Simulation summary

Task: estimate the PET-OMat-S (machine-learned potential) result for VRh (space group P2/m).
Answer: lowest optical phonon at the zone centre (negative if imaginary) 112.0 cm⁻¹

Q: What does B3LYP+SOC give for MgCd2HgS4 (space group I-42m) (-0.5% (001) biaxial strain)?
A: The computed smallest direct gap is 2.453 eV.

Task: estimate the optB86b-vdW result for La2YCu3O6 (space group C2/m) (remark: doubtful: it includes the strain energy of another functional's geometry).
Answer: energy of mixing from LaCuO2 and YCuO2 in the R-3m structure 7.535 meV/atom

Q: What does DFT-LDA give for AlBNAs (space group Pmm2)?
A: The lowest optical phonon at the zone centre (negative if imaginary) is 190.7 cm⁻¹.